PBEsol predicts that the band of the Zn-O stretch of O bonded to Ga and Zn (mixed with the Ga-O stretch of O bonded to Ga and Zn; one mode per cell) at the reacting site after the step O-H* + O-ZnEt* → (O)2Zn* + C2H6 (earlier: ZnEt2 binds at O-H and loses Et as C2H6) on a-InGaZnO₄ (6.9 OH/nm²) (slab model with a cell area of 1.2 nm²) (remark: not checked against measurements; one small patch, and a learned potential made the glass; the product may have lower forms; rough, from few k-points) has an in-plane IR intensity per cell (x + y) of 9.0 km/mol.
rev-vdW-DF2 gives the band of the antisymmetric Mo-O stretch of O bonded to Mo and W (mixed with the W-O stretch of O bonded to Mo and W; one mode per cell) at the reacting site after the step MoO2Cl2 → MoO2Cl* + Cl* on clean (001) surface of WO₃ in the monoclinic phase (slab model with a cell area of 1.1 nm²) (remark: not checked against measurements; the product may have lower forms; less sure, as it couples to atoms that were held) an absolute IR intensity A per cell (E-field perpendicular to the surface) of 98 km/mol.
PBEsol gives the band of the bend of OH bonded to Hf (mixed with the torsion of OH bonded to Si; one mode per cell) at the reacting site before the step O-H* + O-Hf(OH)3* → (O)2Hf(OH)2* + H2O (earlier: HfCl4 binds at O-H and loses Cl as HCl, then H2O replaces the grafted group's Cl with OH, releasing HCl (three times)) on a-SiO₂ (4.1 OH/nm²) (slab model with a cell area of 1.5 nm²) (remark: not checked against measurements; one small patch, and a learned potential made the glass; less sure, as it couples to atoms that were held; rough, from few k-points) an in-plane IR intensity per cell (x + y) of 140 km/mol.
PBEsol gives the band of the skeletal bend at C bonded to two C and O (mixed with the skeletal bend at Ir bonded to four O and Si; the 4th highest in wavenumber of 4 such; 2 modes per cell) at the reacting site after the step Si-H* + Ir(acac)3 → Si-Ir(acac)2* + Hacac on H–Si(100)(2×1) with one Si–H bond per dimer atom (slab model with a cell area of 1.2 nm²) (remark: not checked against measurements; the product may have lower forms) an absolute IR intensity A per cell (E-field perpendicular to the surface) of 0.3 km/mol.
r2SCAN+rVV10 gives the band of the rock of CH3 bonded to C (mixed with the twist of CH2 bonded to C and Ir; the 3rd highest in wavenumber of 3 such; one mode per cell) at the reacting site after the step ZnEt* → Zn* + Et* (earlier: ZnEt2 dissociates at its bond to Et) on clean Ir(111) (slab model with a cell area of 1.0 nm²) (remark: not checked against measurements; noisy force constants; the product may have lower forms) an absolute IR intensity A per cell (E-field perpendicular to the surface) of 0.0 km/mol.
rev-vdW-DF2 predicts that the band of the umbrella of CH3 bonded to C (mixed with the antisymmetric deformation of CH3 bonded to C; the higher in wavenumber of 2 such; one mode per cell) at the reacting site before the step Et* → CH2=CH2* + H* (earlier: Et is adsorbed alone) on clean Mo(110) (slab model with a cell area of 1.1 nm²) (remark: not checked against measurements) has an absolute IR intensity A per cell (E-field perpendicular to the surface) of 3.1 km/mol.
PBEsol gives the band of the antisymmetric Ga-N stretch of NH bonded to three Ga (2 modes per cell) at the reacting site after the step H2O(g) → OH* + H* (at two bonded surface atoms (bare Ga and bare N)) on GaN(101̄0) (clean surface) (slab model with a cell area of 1.3 nm²) (remark: not checked against measurements; the product may have lower forms; less sure, as it couples to atoms that were held; rough, from few k-points) an in-plane IR intensity per cell (x + y) of 580 km/mol.
PBEsol predicts that the band of the Si-N stretch of NH2 bonded to Si (mixed with the motion of the slab's own bonds; rock of NH2 bonded to Si; 8 modes per cell) at the reacting site after the step N-H* + MoCl5 → N-MoCl4* + HCl on β-Si3N4(0001) with 6.0 NH2 and 6.0 NH per nm² (1.5 nm² cell) (remark: not checked against measurements; other bonds also changed, which the equation doesn't show; the product may have lower forms) has an absolute IR intensity A per cell (E-field perpendicular to the surface) of 75 km/mol.
rev-vdW-DF2 predicts that the band of the Mo-C stretch of C bonded to Mo and O (mixed with the skeletal bend at C bonded to Mo and O; the lower in wavenumber of 2 such; one mode per cell) at the reacting site after the step Mo(CO)6 → Mo(CO)5* + CO on hydroxyl-terminated monoclinic HfO₂(1̄11) with 2.3 terminal and 2.3 bridged OH per nm² (slab model with a cell area of 1.3 nm²) (remark: not checked against measurements; the product may have lower forms) has an absolute IR intensity A per cell (E-field perpendicular to the surface) of 0.5 km/mol.
r2SCAN+rVV10 predicts that the band of the symmetric Ti-O stretch of OH bonded to three Ti (mixed with the symmetric Ti-O stretch of O bonded to three Ti; the lower in wavenumber of 2 such; one mode per cell) on TiN(111) with a full layer of O on the sites of the next N layer and H on one O in three (slab model with a cell area of 0.9 nm²) (remark: not checked against measurements; an idealized termination) has an absolute IR intensity A per cell (E-field perpendicular to the surface) of 0.6 km/mol.
r2SCAN+rVV10 gives the band of the O-H stretch of OH bonded to two Al (the higher in wavenumber of 2 such; 3 modes per cell) at the reacting site before the step O-H* + Si(nPr)Cl3 → O-Si(nPr)Cl2* + HCl on α-Al₂O₃(0001) (hydroxylated, bridging OH: 15.3 nm⁻²) (slab model with a cell area of 1.4 nm²) (remark: not checked against measurements) an absolute IR intensity A per cell (E-field perpendicular to the surface) of 36 km/mol.
rev-vdW-DF2 gives the band of the Si-C stretch of CH3 bonded to Si (one mode per cell) at the reacting site after the step SiMe3(NMe2) → SiMe3* + NMe2* on clean W(110) (slab model with a cell area of 1.1 nm²) (remark: not checked against measurements; the product may have lower forms) an absolute IR intensity A per cell (E-field perpendicular to the surface) of 1.4 km/mol.
PBEsol gives the band of the Ge-H stretch of GeH bonded to Ge and two Si (one mode per cell) at the reacting site after the step Si-H* + Hf(NEtMe)4 → Si-Hf(NEtMe)3* + HNEtMe on Si0.5Ge0.5(100)-(2×1), with one H on each dimer atom (1.2 nm² cell) (remark: not checked against measurements; one random arrangement of the alloy; the product may have lower forms) an absolute IR intensity A per cell (E-field perpendicular to the surface) of 23 km/mol.
r2SCAN+rVV10 predicts that the band of the antisymmetric La-O stretch of OH bonded to three La (mixed with the bend of OH bonded to three La; one mode per cell) at the reacting site before the step O-H* + SiMe3(NMe2) → O-SiMe3* + HNMe2 on hydroxylated hexagonal La₂O₃(0001) surface with 10.0 OH/nm² (slab model with a cell area of 1.2 nm²) (remark: not checked against measurements; one of several forms of this termination; less sure, as it couples to atoms that were held) has an absolute IR intensity A per cell (E-field perpendicular to the surface) of 1.2 km/mol.
r2SCAN+rVV10 predicts that the band of the in-plane vibration of H bonded to three Ru (the 2nd highest in wavenumber of 3 such; one mode per cell) at the reacting site after the step SiH2Cl* → SiH2* + Cl* (earlier: SiH2Cl2 dissociates at its bond to Cl) on bare Ru(0001) (1.0 nm² cell) (remark: not checked against measurements; two H had left the Si atom beforehand, which the equation doesn't show; the product may have lower forms) has an absolute IR intensity A per cell (E-field perpendicular to the surface) of 0.1 km/mol.